Calculated properties

DFT (r2SCAN) gives the (10-1) surface of monoclinic In3N4Y in Cm, #8 a surface formation energy of 1.4 J/m^2.